Computed values

SCAN run on orthorhombic CGe4Sn2Zr3 (space group Imm2, orthorhombic) (remark: doubtful: it includes the strain energy of another functional's geometry) finished: formation energy = 0.25 eV/atom
DFT-PBEsol run on Sr3Zr3In2N2 (space group P-4m2) finished: formation energy = -0.61 eV/atom